DFT results

ωB97M-V//r²SCAN+rVV10 predicts that the etch step (*O)Si(CH3)3 + H2O(g) → (*O)Si(CH3)2(OH) + CH4(g) (H2O replacing CH3) on α-cristobalite SiO2(101) with 2.4 OSiMe3 and 2.4 OH per nm² (1.63 nm² cell) (remark: r2SCAN+rVV10 missed its lab check on barriers) has an activation barrier relative to the adsorbed state of 2.43 eV, an energy of the TS referenced to the separated reactants of 1.68 eV and a barrier for the reverse step, starting from the adsorbed products of 3.20 eV.
r²SCAN predicts that an O atom (bonded to 1 Ga and 3 Zn; 3.28 Å from the defect) at an O vacancy (charge +2; the missing O was bonded to 2 In and 1 Ga; nearest metals In at 2.1 Å, In at 2.5 Å, Ga at 2.6 Å, Ga at 3.2 Å and Zn at 3.6 Å) in low-density amorphous InGaZnO<sub>4</sub> (5.53 g/cm³) (remark: such values missed their lab check; a learned potential made the glass; includes a lasting rearrangement of the glass) has a C_Q(¹⁷O) of -2.58 MHz and an EFG tensor asymmetry of 0.55.
r²SCAN+rVV10 predicts that the removal of one surface atom as H2O(g) on surface obtained by adsorbing 5.0 HCl per nm² on bare a-HfO<sub>2</sub> (1.20 nm² surface cell) (remark: not checked against measurements; a rebuilt layer, which a real surface needn't reach; an upper bound; one patch of a glass that a learned potential made) has a lowest-energy removal cost among the sites examined, any ligands taken off the surface of 1.70 eV.
r²SCAN+rVV10 gives the reaction MoCl5 → MoCl4* + Cl* at a full inhibitor layer of 1-hexene (bound by BuCHCH2 → C6H11* + ½ H2; 0.7 per nm²) on bare Mo(110) (1.54 nm² cell) (remark: not checked against measurements; other bonds change too) a ΔE, separated reactants → adsorbed products of -10.22 eV.
transition-state theory on r²SCAN+rVV10 predicts that MoCl5 adsorbed on a full inhibitor layer of acetic acid (bound by AcOH → C2H3O2* + ½ H2; 7.6 per nm²), less one molecule per cell, on Ru(0001) (clean surface) (10 Pa gas pressure, 1.57 nm² cell) (remark: not checked against measurements; the adsorbed precursor is ionized, so this holds only at about one per cell; with estimated vibrations) has a log10 θ<sub>eq</sub> of the intact molecule at 400 °C, neglecting reactions of -0.2.
ωB97X-D3(BJ) gives gas-phase ligand exchange between Co(CH<sub>2</sub>CHCH<sub>2</sub>)(CO)<sub>3</sub> and Si<sub>2</sub>H<sub>6</sub> to form CoH(CO)<sub>3</sub> and CH<sub>2</sub>CHCH<sub>2</sub>SiH<sub>2</sub>SiH<sub>3</sub> (remark: a structure keeps a stray imaginary mode) a transition-state entropy at 298 K and 1 bar (relative to the separated reactants, singlet path) of -155.1 J/(mol K) and a zero-point contribution to the transition-state enthalpy (relative to the separated reactants, singlet path) of 0.0 kJ/mol.
PBEsol ΔSCF on r²SCAN+rVV10 geometries gives a Mg atom (bonded to 4 C, and to 3 Ir of the surface) of intact adsorbed MgCp2 on bare Ir(111) slab (adsorption density 0.98 nm⁻²) (remark: its lab check passed, but had no case like this; partly dissociated, with a bond stretched by over 18%; its calibration, in a metal, may not carry over) an E<sub>B</sub>(Mg 2p3/2) (E<sub>F</sub> = 0, calibrated to one experimental line) of 50.22 eV.
r²SCAN+rVV10 predicts that butanal adsorbed on TiN(111), with a full layer of NH in the places of the next N (coverage 1.08 per nm², intact) (remark: an idealized termination) has a shortest H-bond distance r(H···O), surface N-H donor of 2.26 angstrom.
harmonic transition-state theory on r²SCAN+rVV10//rev-vdW-DF2 gives the reaction Me-amd* → CH3NC(CH3)NCH2* + H* on Al/Co-terminated CoAl(110) (Me-amd: N,N'-dimethylacetamidinate) (remark: the same calculation in rev-vdW-DF2 missed its lab check on barriers; the energy of spin polarization is rev-vdW-DF2's; the program warned about an electronic state; the slab's lower magnetic state isn't used) a log10 of the forward rate coefficient in s⁻¹ at 200 °C of 9.5, a log10 of the forward rate coefficient in s⁻¹ at 300 °C of 9.9, a log10 of the forward rate coefficient in s⁻¹ at 400 °C of 10.1 and a log10 of the reverse rate constant in s⁻¹ at 300 °C, per site at unit coverages of 5.4.
r²SCAN on r²SCAN+rVV10 geometries gives a surface Si atom (bonded to 3 Si, and to O of the adsorbate; level with the adsorbate-free surface's top heavy atom) beside reacted MeCHO (turned into C2H5O (with H from the slab, on Si)) on Si(100)-(2×1) with two H atoms per dimer, one at each end (adsorption density 0.85 nm⁻²) (remark: other products may be lower) a ground-state partial charge on Si from Bader analysis of 0.87 e and a final-state partial charge on Si from Bader analysis, including the charge of the core hole of -0.24 e.